| Crystal | Case | Method | Remark | Result |
|---|---|---|---|---|
| amorphous ternary oxide containing gallium and zinc in a mole ratio of 5 to 1 | Ga atom (neighbours O at 1.87, 1.87 and 1.95 Å; H at 1.57 Å; nearest metal Ga at 3.01 Å; 1.57 Å from the defect) at an O vacancy holding two H (charge +2; as one H on metal and a hydroxyl; the missing O was bonded to 2 Ga and 1 Zn; nearest metals Ga at 1.8 Å, Ga at 2.1 Å, Zn at 2.5 Å, Ga at 2.9 Å and Ga at 3.1 Å) | r²SCAN | such values missed their lab check; a learned potential made the glass | quadrupole coupling C_Q of ⁷¹Ga -21.3 MHz; field-gradient asymmetry η 0.70 |
| amorphous ternary oxide containing indium and gallium in a mole ratio of 1 to 5 | Ga atom (bonded to 5 O; to 4 O without the defect; 2.50 Å from the defect) at an O vacancy (charge +2; the missing O was bonded to 3 Ga; nearest metals Ga at 1.7 Å, Ga at 2.1 Å, Ga at 2.2 Å, Ga at 2.5 Å and Ga at 3.3 Å) | HSE06 on r2SCAN geometries | such values missed their lab check; a learned potential made the glass | quadrupole coupling C_Q of ⁷¹Ga -10.8 MHz |
| amorphous InGaZnO4 (a-InGaZnO4) | Ga atom (neighbours O at 1.88, 1.92, 1.97 and 2.05 Å; H at 1.63 Å; nearest metal Zn at 2.97 Å; 1.63 Å from the defect) at an O vacancy with one H 4.1 Å away (charge -1; as H on metal; the missing O was bonded to 2 Ga and 1 Zn; the metals nearest to the vacant site are In at 2.0 Å, In at 2.1 Å, In at 2.4 Å, Ga at 2.8 Å and Ga at 3.5 Å) | LAK on r2SCAN geometries | such values missed their lab check; a learned potential made the glass; it may ionize in a larger cell; metals trap two of the electrons, and in HSE06 such forms are almost never as stable as charge +1 | quadrupole coupling C_Q of ⁷¹Ga -25.9 MHz; field-gradient asymmetry η 0.30 |
| amorphous Ga2O3 (a-Ga2O3) | Ga atom (bonded to 5 O; 3.86 Å from the defect) at an O vacancy holding two H (charge 0; as two H on metals; the missing O was bonded to 3 Ga; nearest metals Ga at 1.8 Å, Ga at 1.9 Å, Ga at 2.0 Å, Ga at 2.8 Å and Ga at 3.2 Å) | r²SCAN | such values missed their lab check; a learned potential made the glass | quadrupole coupling C_Q of ⁷¹Ga -28.0 MHz; field-gradient asymmetry η 0.38 |